We ran HSE06+BSE on triclinic C4H5IN2O (P-1) (under biaxial strain of -3% in the (010) plane) and found that its E_b^exc of the direct-exciton ground state is 1.687 eV, its excitation energy of the lowest-lying bright excitonic state is 3.931 eV and its index of refraction n at a wavelength of 589 nm accounting for electron-hole attraction is 1.898.
When IrNi3Ge2Si2 (Pm) is calculated with r²SCAN, the a-axis length is 5.275 Å, the b lattice parameter is 3.414 Å, the cell length c is 5.891 Å, the crystal density is 8.916 g/cm3, the avg. NN distance r_NN is 2.333 Å and the conventional-cell β is 90.42 °.